First-principles data

| formula | space group | case | theory | remark | surface energy per unit area [J m⁻²] |
|---|---|---|---|---|---|
| (101) AlMgP3Si surface | Cc | - | DFT (r2SCAN) | - | 0.95 |
| (121) AsCs3Te4 surface | Pnma | - | r²SCAN+rVV10 | - | 0.30 |
| (001) La2Pb3S12Sn3 surface | Pmc2_1 | - | r²SCAN+rVV10 | - | 0.64 |
| (021) Ag8Ba surface | Cmcm | - | DFT (PBEsol) | - | 0.83 |
| (010) Cu2SiTe3 surface | Pnnm | - | DFT (r2SCAN) | - | 0.21 |
| (100) Cr2Zr surface | I4_1/amd | - | DFT (r2SCAN) | - | 2.01 |
| ZnAl2GeSb4 | I-42m | (001) surface | DFT (r2SCAN) | may be polar | 0.67 |
| Pt2SnO6 | C2/m | (20-1) surface | DFT (r2SCAN) | - | 0.45 |
| (30-4) BiPt5Se3 surface | Pc | - | DFT (r2SCAN) | perhaps lowered by a distortion | 0.87 |
| Ti6ON | P-31c | (11-23) surface | DFT (r2SCAN) | - | 2.22 |
| (001) AlGe2Li7P6 surface | P1 | - | DFT (r2SCAN) | may be polar | 0.48 |
| MnCoZn2 | I4/mmm | (100) surface | DFT (r2SCAN) | - | 1.69 |
| (021) BH2NO surface | P2_1/m | - | r²SCAN+rVV10 | perhaps lowered by a distortion | 0.11 |
| (110) AsGe surface | Pbam | - | DFT (r2SCAN) | - | 0.51 |
| (10-12) Be7MgO8 surface | P3m1 | - | DFT (r2SCAN) | may be polar | 1.10 |
| Li6Sn4S5 | C2/m | (110) surface | r²SCAN+rVV10 | - | 0.47 |
| (101) NaSe2Zr surface | I4_1/amd | - | DFT (r2SCAN) | - | 0.38 |
| Th2Te5 | C2/m | (100) surface | r²SCAN+D4 | - | 0.13 |
| La3BiSe3 | Pm-3m | (100) surface | r²SCAN+rVV10 | may be polar | 0.51 |
| Sc2O2Te | P-3m1 | (10-10) surface | DFT (r2SCAN) | - | 0.55 |
| (100) Heusler GaRu2Ta surface | Fm-3m | - | DFT (r2SCAN) | - | 3.13 |
| (001) Au2LuS4Sc surface | Pmc2_1 | - | DFT (r2SCAN) | - | 0.42 |
| (10-12) CHf4N3 surface | P6_3mc | - | DFT (r2SCAN) | - | 2.33 |
| (10-12) NiAs-type BaO surface | P6_3/mmc | - | DFT (r2SCAN) | perhaps lowered by a distortion | 0.56 |